First-principles data

formula  symmetry  case  method  formation enthalpy [eV]
Al₆In₂P₅As₃  P3m1  neutral antisite As on the Al sublattice (AsAl) (site 4 of 6), relative to the pure elements, supercell of 64 atoms  MACE-MPA-0 (machine-learned potential)  1.89
Al₄Ga₃CuBa₂  P-4m2  neutral missing Ga atom (VGa) (4-fold site), relative to the pure elements, supercell of 30 atoms  PET-OMat-S (machine-learned potential)  1.22